First-principles data

Compound & System & Theory & OH restoring force (t = 5.94 fs) [eV/Å] & OH restoring force (t = 12.77 fs) [eV/Å] & OH restoring force (t = 21.07 fs) [eV/Å] & OH restoring force (t = 30.07 fs) [eV/Å] & OH restoring force (t = 43.57 fs) [eV/Å] & OH restoring force (t = 57.02 fs) [eV/Å] \\
\hline
rearranged form of bare monoclinic HfO2(001), then modified (added HCl: 0.9 per nm²) & recoil ejection of OH from the surface, OH with 2 O-Hf bonds to the surface given 7.646 eV of translational energy straight out along the normal, its O starting 0.94 Å under the highest atom, single run in a 1.06 nm² cell at 0 K & r2SCAN molecular dynamics & 3.79 & 3.74 & 2.67 & 1.83 & 0.57 & 0.43 \\